Calculations on rhombohedral In<sub>3</sub>Ga<sub>2</sub>As<sub>4</sub>Sb(11-20) in R3m (4.2 Å slab) with DFT (LDA) yield an electron affinity (EA) of 3.81 eV. Calculations on the (001) facet of orthorhombic YAgSe<sub>2</sub> (yttrium silver selenide) in P2<sub>1</sub>2<sub>1</sub>2<sub>1</sub> (6.8 Å slab) with HSE03 yield an electron affinity (EA) of 3.76 eV. With DFT-PBEsol, we obtain for the (100) facet of tetragonal KLiZnTe<sub>2</sub> (potassium lithium zinc telluride) in I-4m2 (8.7 Å slab) an electron affinity (EA) of 3.25 eV. Calculations on the (001) facet of monoclinic ZrF<sub>4</sub> (zirconium fluoride) in P2<sub>1</sub>/c (7.7 Å slab) with DFT-HSE06 yield an electron affinity (EA) of 4.63 eV. Calculations on a thin (100)-oriented layer of InGaN<sub>2</sub> (indium gallium nitride) (film thickness ca. 8 Å, Miller–Bravais indices {11-20} in the hexagonal parent, Al substitution at the outermost In positions) with DFT-HSE06 yield an electron affinity (EA) of 4.05 eV. With DFT-HSE06, we obtain for the (11-20) surface of InAl3As3Sb in P3m1 (10.4 Å film) an electron affinity (EA) of 3.71 eV. Calculations on the (100) surface of Ag3Te in I4/mmm (4.3 Å film) with DFT-HSE06 yield an electron affinity (EA) of 3.61 eV. With DFT-HSE06, we obtain for the (110) surface of YFeF6 in Fm-3m (8.7 Å film) an electron affinity (EA) of 6.80 eV. Calculations on the (110) facet of orthorhombic BaMgH<sub>4</sub> (barium magnesium hydride) in Cmcm (7.9 Å slab) with HISS yield an electron affinity (EA) of 0.79 eV. Calculations on an ultrathin sheet of orthorhombic ErSeI in Pmmn (1-layer-thick film) with r2SCAN+D3(BJ) (remark: not the ground state) yield an electron affinity (EA) of 5.51 eV. Calculations on orthorhombic Ge<sub>3</sub>Si(010) in Pmm2 (H-terminated 13.0 Å slab) with HSE12s yield an electron affinity (EA) of 3.54 eV. With HSEsol, we obtain for the (11-20) facet of rhombohedral CdS (cadmium sulfide) in R3m (10.3 Å slab) an electron affinity (EA) of 4.10 eV. Experiment gives CdS (P63mc) an electron affinity of 4.5 eV. Calculations on the (11-20) facet of hexagonal NaBeP (sodium beryllium phosphide) in P-6m2 (20.1 Å slab) with SCAN yield an electron affinity (EA) of 3.28 eV. With DFT-PBEsol, we obtain for the (010) facet of monoclinic BaCuBiTe<sub>3</sub> (barium copper bismuth telluride) in P2<sub>1</sub>/m (13.2 Å slab) an electron affinity (EA) of 3.59 eV. With DFT (LDA), we obtain for an ultrathin sheet of monoclinic SbAsO<sub>3</sub> in P2<sub>1</sub>/c (1-layer-thick film) an electron affinity (EA) of 2.25 eV. Calculations on the (100) facet of tetragonal GaP (gallium phosphide) in P4<sub>2</sub>/mnm (13.3 Å slab) with DFT-PBEsol yield an electron affinity (EA) of 4.04 eV. Experiment gives GaP (F-43m) an electron affinity of 3.4 eV ((100) face, cleaned and annealed surface, UV photoemission). With r2SCAN+D3(BJ), we obtain for an ultrathin sheet of monoclinic In<sub>6</sub>TeS<sub>2</sub>Se<sub>3</sub> in Cm (N = 2 layers) (remark: doubtful) an electron affinity (EA) of 4.24 eV. With DFT-r2SCAN, we obtain for scandium-site yttrium in a sheet of ScI<sub>3</sub> (scandium iodide) (1/8 substitution) an electron affinity (EA) of 4.05 eV. Calculations on the (110) surface of RaO in Fm-3m (10.0 Å film) with DFT-PBEsol yield an electron affinity (EA) of 1.53 eV. Calculations on the (100) facet of tetragonal Cd<sub>4</sub>ZnTe<sub>5</sub> (cadmium zinc telluride) in I-4 (20.2 Å slab) with DFT-HSE06 yield an electron affinity (EA) of 4.12 eV. With HSE12, we obtain for an ultrathin sheet of monoclinic ThSe<sub>2</sub>Cl<sub>2</sub> in C2/m (N = 3 layers) an electron affinity (EA) of 4.03 eV. Calculations on the (11-20) surface of KNCO in R3m (8.3 Å film) with r2SCAN+rVV10 yield an electron affinity (EA) of 0.95 eV. Calculations on an ultrathin sheet of monoclinic CaSb<sub>2</sub>O<sub>4</sub> in C2/m (1-layer-thick film) with HSE06+D3(BJ) yield an electron affinity (EA) of 1.59 eV. With DFT-r2SCAN, we obtain for rhombohedral Cd<sub>2</sub>Zn<sub>2</sub>Se<sub>3</sub>Te(11-20) in R3m (10.5 Å slab) an electron affinity (EA) of 4.02 eV. With HSEsol, we obtain for the (010) facet of orthorhombic BaMo<sub>2</sub>F<sub>8</sub> (barium molybdenum fluoride) in Immm (4.2 Å slab) (remark: not the ground state) an electron affinity (EA) of 2.89 eV. Calculations on indium-site yttrium in a sheet of InCl<sub>3</sub> (indium chloride) (1/8 substitution) with DFT-HSE06 yield an electron affinity (EA) of 3.79 eV. Calculations on an ultrathin sheet of hexagonal SnZnSe<sub>2</sub> (tin zinc selenide) in P6<sub>3</sub>mc (N = 2 layers) with DFT (LDA) (remark: doubtful) yield an electron affinity (EA) of 5.69 eV. With HISS, we obtain for the (010) facet of orthorhombic BeHgS<sub>2</sub> (beryllium mercury sulfide) in Pmn2<sub>1</sub> (15.3 Å slab) an electron affinity (EA) of 3.72 eV. Calculations on the (100) surface of Na2AgCl3 in I4/mmm (7.8 Å film) with DFT-r2SCAN yield an electron affinity (EA) of 2.48 eV. With DFT-PBEsol, we obtain for monoclinic Zn<sub>3</sub>Se<sub>2</sub>Te(010) in Cc (6.1 Å slab) an electron affinity (EA) of 3.75 eV. Calculations on the (110) surface of Pb3Sn2S3Se2 in I4mm (11.8 Å film) with DFT-r2SCAN yield an electron affinity (EA) of 3.06 eV. With MS1, we obtain for the (10-10) facet of trigonal Ca<sub>2</sub>SnTe<sub>3</sub> (calcium tin telluride) in P-3m1 (11.6 Å slab) an electron affinity (EA) of 2.68 eV.